Calculated properties

Calculations on BaNa2NiO4 in I-42m with r2SCAN+U yield a volume per atom of 14.5 Å³/atom.

Calculations on BaCaZn2Si2 in P-6m2 with DFT-r2SCAN yield a volume per atom of 23.9 Å³/atom.

Calculations on Nb2Co2GaSb in I-42d with DFT-r2SCAN yield a volume per atom of 16.4 Å³/atom.

With DFT-r2SCAN, we obtain for O13S3Si2 in P6322 a volume per atom of 16.9 Å³/atom.

With DFT-r2SCAN, we obtain for Nd2CrN3S in P4/nmm a volume per atom of 14.7 Å³/atom.

Calculations on SrCo2O6 in P-31m with DFT-r2SCAN yield a volume per atom of 12.2 Å³/atom.

Calculations on CuLuSrTe3 in Cmcm with DFT-r2SCAN yield a volume per atom of 29.2 Å³/atom.

Calculations on LiLuMo2O8 in C2/m with r2SCANh yield a volume per atom of 14.4 Å³/atom.